Simulation summary

When a gold atom occupying a silver lattice site (AuAg) (next to 12 Ag) in ZrAg5 (space group C2/m, no. 12) (substitution level 1/30) is calculated with PET-OMAD-S (machine-learned potential), the ΔE_sub is -0.10 eV.
When a zinc atom occupying a gold lattice site (ZnAu) (6-fold site) in Au7CuIn2Sb2 (space group Fmmm, no. 69) (substitution level 1/14) is calculated with r²SCAN (remark: doubtful), the ΔE_sub is 0.43 eV.
We ran r²SCAN on a gallium atom occupying a silicon lattice site (GaSi) in Cu2FeSiS4 (space group Pmn2_1, no. 31) (substitution level 1/4) and found that its ΔE_sub is 0.04 eV.
We ran r²SCAN on an arsenic atom occupying a phosphorus lattice site (AsP) (site 1 of 3) in W2P3 (space group C2/m, no. 12) (substitution level 1/18) and found that its ΔE_sub is 0.59 eV.
We ran GGA-PBEsol on Sn substituting for Ga in Ag2Ga2Se3Te (space group C2) (1 in 8) and found that its ΔE_sub is 1.10 eV.
We ran r²SCAN on a ruthenium atom occupying a bismuth lattice site (RuBi) in BGO (bismuth orthogermanate) (substitution level 1/8) and found that its ΔE_sub is 3.19 eV.
When Pd substituting for Au (site 1 of 3) in La2Au4Al3Si (space group P-4m2) (1 in 16) is calculated with WC (remark: doubtful: it includes the strain energy of another functional's geometry), the ΔE_sub is -0.19 eV.
When an arsenic atom occupying a germanium lattice site (AsGe) in FeAlGe (space group I4mm, no. 107) (substitution level 1/9) is calculated with PET-OMat-S (machine-learned potential), the ΔE_sub is 0.31 eV.
We ran MACE-MPA-0 (machine-learned potential) on a beryllium atom occupying a nickel lattice site (BeNi) (14-fold site) in dinickel germanide (space group P6_3/mmc, no. 194) (substitution level 1/24) and found that its ΔE_sub is 0.25 eV.
We ran rVV10 on an antimony atom occupying a tungsten lattice site (SbW) (site 3 of 3) in W3MoS2Te6 (space group Pmm2, no. 25) (substitution level 1/6) (remark: doubtful) and found that its ΔE_sub is 2.24 eV.
When a zinc atom occupying an aluminum lattice site (ZnAl) in Ga3AlP2As2 (space group P-4m2, no. 115) (substitution level 1/4) is calculated with r2SCAN+D3(BJ)-ATM, the ΔE_sub is 1.36 eV.
We ran MACE-MPA-0 (machine-learned potential) on Se substituting for Cl (site 2 of 2) in RbCl (space group R3m) (1 in 14) and found that its ΔE_sub is 3.10 eV.
We ran TM on a boron atom occupying a carbon lattice site (BC) (next to 3 Mo and 1 Ta) in TaMoSiC3 (space group P3m1, no. 156) (substitution level 1/12) (remark: doubtful: it includes the strain energy of another functional's geometry) and found that its ΔE_sub is 0.57 eV.
We ran GGA-PBEsol on a hafnium atom occupying a zirconium lattice site (HfZr) in Zr2PtSi2 (space group C2/m, no. 12) (substitution level 1/14) (remark: doubtful: it relaxed to a cell whose proportions differ from the given one's by over 8%) and found that its ΔE_sub is 0.26 eV.
We ran SevenNet-l3i5 (machine-learned potential) on a nickel atom occupying an aluminum lattice site (NiAl) (11-fold site) in Fe5Al8 (space group I-43m, no. 217) (substitution level 1/16) and found that its ΔE_sub is -0.06 eV.
We ran r²SCAN on an arsenic atom occupying a sulfur lattice site (AsS) (site 1 of 5) in HgZn6S5Se2 (space group Cm, no. 8) (substitution level 1/15) and found that its ΔE_sub is 2.47 eV.
We ran SevenNet-0 (machine-learned potential) on a zirconium atom occupying a tantalum lattice site (ZrTa) in KGeTaS5 (space group P-1, no. 2) (substitution level 1/6) and found that its ΔE_sub is -0.96 eV.
When a germanium atom occupying an oxygen lattice site (GeO) (site 3 of 4) in mullite-type Bi2Al4O9 (substitution level 1/18) is calculated with LAK (remark: doubtful: it includes the strain energy of another functional's geometry), the ΔE_sub is 10.30 eV.
When a tellurium atom occupying an arsenic lattice site (TeAs) (site 1 of 2) in Nb4AsP3 (space group Cm, no. 8) (substitution level 1/4) is calculated with GGA-PBEsol, the ΔE_sub is 1.32 eV.
When a selenium atom occupying a mercury lattice site (SeHg) in cinnabar-type mercury monoxide (substitution level 1/12) is calculated with HSE (remark: doubtful: it includes the strain energy of another functional's geometry), the ΔE_sub is 0.61 eV.
When a scandium atom occupying a hafnium lattice site (ScHf) in HfTiGa2 (space group P4/mmm, no. 123) (substitution level 1/8) is calculated with GGA-PBEsol, the ΔE_sub is -0.19 eV.
When a titanium atom occupying a lutetium lattice site (TiLu) in LuCuO2 (space group P6_3/mmc, no. 194) (substitution level 1/8) is calculated with r²SCAN (remark: doubtful: the run may have ended in a false, metastable or unconverged electronic or spin state), the ΔE_sub is 2.46 eV.
We ran PET-OMAD-S (machine-learned potential) on a tin atom occupying a gallium lattice site (SnGa) in TlSe-type InGaSe2 (substitution level 1/8) and found that its ΔE_sub is 1.22 eV.
We ran GGA-PBEsol on Pd substituting for Ni (site 1 of 2) in Ni3Al2 (space group Fdd2) (1 in 18) and found that its ΔE_sub is -0.25 eV.
When a lead atom occupying a bismuth lattice site (PbBi) in BiIn3Se6 (space group P2_1/m, no. 11) (substitution level 1/4) is calculated with MACE-MPA-0+D3(BJ) (machine-learned potential), the ΔE_sub is 0.09 eV.
When a fluorine atom occupying an oxygen lattice site (FO) (site 1 of 3) in strontium gallate (space group Ama2, no. 40) (substitution level 1/24) is calculated with HSE, the ΔE_sub is 1.35 eV.
When a tellurium atom occupying a magnesium lattice site (TeMg) in ilmenite-type magnesium metagermanate (substitution level 1/8) is calculated with MACE-MPA-0 (machine-learned potential), the ΔE_sub is 7.65 eV.
When a tin atom occupying a magnesium lattice site (SnMg) in MgTi3C (space group Pm-3m, no. 221) (substitution level 1/8) is calculated with HSE, the ΔE_sub is -1.80 eV.
When a mercury atom occupying a gallium lattice site (HgGa) (site 2 of 3) in In2Ga5Sb7 (space group I-4m2, no. 119) (substitution level 1/10) is calculated with GGA-PBEsol, the ΔE_sub is 0.74 eV.
When a selenium atom occupying a sulfur lattice site (SeS) (site 4 of 6) in cadmium monosulfide (space group Cm, no. 8) (substitution level 1/24) is calculated with LDA (remark: doubtful: it includes the strain energy of another functional's geometry), the ΔE_sub is 0.33 eV.
When an indium atom occupying a germanium lattice site (InGe) in YGeS (space group I4/mmm, no. 139) (substitution level 1/10) is calculated with GGA-PBEsol, the ΔE_sub is 0.34 eV.
When a gallium atom occupying a tin lattice site (GaSn) in Ca3Pd4Sn2 (space group C2/m, no. 12) (substitution level 1/8) is calculated with r2SCAN+SOC (remark: doubtful: it includes the strain energy of another functional's geometry), the ΔE_sub is 0.10 eV.